{"compound": "Co4CuAg", "space_group": "P4/mmm", "method": "DFT-r2SCAN", "density of electronic states g(E) within roughly 0.2 eV on either side of the Fermi level [states/eV per atom]": 0.692, "spin polarisation in the vicinity of the Fermi level [%]": -65.10, "maximum atom-resolved spin moment [μB]": 1.894}
{"compound": "B2 Ir2 Sr1", "space_group": "Fddd", "system": "+4.5% biaxial strain in the (001) plane", "method": "DFT (LDA)", "density of electronic states g(E) within roughly 0.2 eV on either side of the Fermi level [states/eV per atom]": 0.268}
{"compound": "Fe1 Ge1 Sm1", "space_group": "P4/nmm", "method": "DFT-r2SCAN", "density of electronic states g(E) within roughly 0.2 eV on either side of the Fermi level [states/eV per atom]": 2.023, "spin polarisation in the vicinity of the Fermi level [%]": 35.50, "maximum atom-resolved spin moment [μB]": 5.405}
{"compound": "Mn4 Sc1 Ti1", "space_group": "P4/mmm", "method": "SOGGA", "density of electronic states g(E) within roughly 0.2 eV on either side of the Fermi level [states/eV per atom]": 1.014, "spin polarisation in the vicinity of the Fermi level [%]": 15.93, "maximum atom-resolved spin moment [μB]": 0.988}
{"compound": "As1 Nd1 P1 Ru2", "space_group": "I4mm", "system": "on the lattice of LaRu2AsP", "method": "DFT-r2SCAN", "density of electronic states g(E) within roughly 0.2 eV on either side of the Fermi level [states/eV per atom]": 0.930, "spin polarisation in the vicinity of the Fermi level [%]": 51.10, "maximum atom-resolved spin moment [μB]": 2.978}
{"compound": "ZrPdAuIn", "space_group": "F-43m", "system": "+2% biaxial strain in the (111) plane, other dimensions held", "method": "r2SCAN-L", "density of electronic states g(E) within roughly 0.2 eV on either side of the Fermi level [states/eV per atom]": 0.471, "mean carrier speed at the Fermi energy [10⁵ m/s]": 5.576, "strain energy [meV/atom]": 13.36, "mean in-plane stress σ_∥ (positive = tensile) [GPa]": 5.505}
{"compound": "Al1 Co2 Ta2", "space_group": "P4/mbm", "system": "-1.5% biaxial strain in the (001) plane", "method": "DFT-r2SCAN", "density of electronic states g(E) within roughly 0.2 eV on either side of the Fermi level [states/eV per atom]": 0.588, "mean in-plane stress σ_∥ (positive = tensile) [GPa]": -4.033}
{"compound": "face-centered cubic Rh", "method": "DFT-r2SCAN", "density of electronic states g(E) within roughly 0.2 eV on either side of the Fermi level [states/eV per atom]": 1.263, "mean carrier speed at the Fermi energy [10⁵ m/s]": 6.314}
{"compound": "Al1 Cu1 Ti2", "space_group": "Pmmm", "system": "at 4 GPa", "method": "DFT (LDA)", "density of electronic states g(E) within roughly 0.2 eV on either side of the Fermi level [states/eV per atom]": 0.862}
{"compound": "Co3 Hf2 Ni4", "space_group": "C2/m", "method": "DFT-r2SCAN", "density of electronic states g(E) within roughly 0.2 eV on either side of the Fermi level [states/eV per atom]": 0.723, "spin polarisation in the vicinity of the Fermi level [%]": -29.72, "maximum atom-resolved spin moment [μB]": 1.484}
{"compound": "Ag4 Cu5", "space_group": "I4/m", "system": "on the lattice of Pd5Ag4", "method": "DFT-r2SCAN", "density of electronic states g(E) within roughly 0.2 eV on either side of the Fermi level [states/eV per atom]": 0.327}
{"compound": "Al2 Ga2 Lu1", "space_group": "I4/mmm", "system": "+2% biaxial strain in the (001) plane", "method": "r2SCAN-L", "density of electronic states g(E) within roughly 0.2 eV on either side of the Fermi level [states/eV per atom]": 0.458, "mean in-plane stress σ_∥ (positive = tensile) [GPa]": 2.281}
{"compound": "MoCr3Al2C2", "space_group": "P3m1", "method": "DFT-HSE06", "density of electronic states g(E) within roughly 0.2 eV on either side of the Fermi level [states/eV per atom]": 0.328, "Voigt–Reuss–Hill shear modulus [GPa]": 157.4, "Young's modulus (Voigt–Reuss–Hill average) [GPa]": 380.8, "single-crystal elastic constant C11 [GPa]": 426.8, "single-crystal elastic constant C12 [GPa]": 102.8, "single-crystal elastic constant C13 [GPa]": 129.8}
{"compound": "Co1 Fe5 Ni3 Pt1", "space_group": "P4mm", "system": "+1.6% biaxial strain in the (001) plane, other dimensions held", "method": "DFT-PBEsol", "density of electronic states g(E) within roughly 0.2 eV on either side of the Fermi level [states/eV per atom]": 0.889, "spin polarisation in the vicinity of the Fermi level [%]": -57.39, "maximum atom-resolved spin moment [μB]": 2.727, "strain energy [meV/atom]": 7.979, "mean in-plane stress σ_∥ (positive = tensile) [GPa]": 6.636}
{"compound": "TaRhPtZn", "space_group": "I-4m2", "method": "DFT-PBEsol", "density of electronic states g(E) within roughly 0.2 eV on either side of the Fermi level [states/eV per atom]": 0.345, "mean carrier speed at the Fermi energy [10⁵ m/s]": 3.334}
{"compound": "Al1 Mn1", "space_group": "P4/mmm", "system": "-1.5% uniaxial strain along [110]", "experimental value": "unstrained Al1 Mn1 (τ, P4/mmm): ordered moment 1.94 μB (for Mn)", "method": "DFT-PBEsol", "density of electronic states g(E) within roughly 0.2 eV on either side of the Fermi level [states/eV per atom]": 0.540, "mean carrier speed at the Fermi energy [10⁵ m/s]": 4.720, "spin polarisation in the vicinity of the Fermi level [%]": -37.66, "maximum atom-resolved spin moment [μB]": 2.258, "strain energy [meV/atom]": 1.125, "longitudinal stress in uniaxial tension (+) or compression (−) [GPa]": -2.084}